With r2SCAN ΔSCF on r2SCAN+rVV10 geometries, we obtain for a C atom (bonded to 3 H and Si; one of 2 alike) of intact adsorbed SiMe2(NMe2)2 on clean amorphous InGaZnO4 surface (coverage = 0.86/nm2) (remark: not checked against measurements; one small patch, and a learned potential made the glass) a core-level C 1s binding-energy shift (relative to C bonded to 3 H and Si in gaseous SiMe2(NMe2)2) of 1.17 eV, an initial-state part of the C 1s shift (relative to C bonded to 3 H and Si in gaseous SiMe2(NMe2)2) of 2.35 eV and a final-state (screening) part of the C 1s shift (relative to C bonded to 3 H and Si in gaseous SiMe2(NMe2)2) of -1.18 eV. Calculations on the band of the O-H stretch of weakly hydrogen-bonded OH bonded to Si (the higher in wavenumber of 2 such; 2 modes per cell) at the reacting site after the step O-H* + HfBr4 → O-HfBr3* + HBr on α-cristobalite SiO2(101) surface with 4.9 single silanol groups per nm² (cell covering 1.6 square nanometres) with PBEsol (remark: not checked against measurements; the product may have lower forms; rough, from few k-points) yield an infrared intensity (per cell, summed over both in-plane directions) of 740 km/mol.